Calculated properties

| crystal | space group | case | theory | electron affinity [eV] |
|---|---|---|---|---|
| GaInO3(0001) slab | R-3 | 18.8 Å film | DFT-PBE | 4.39 |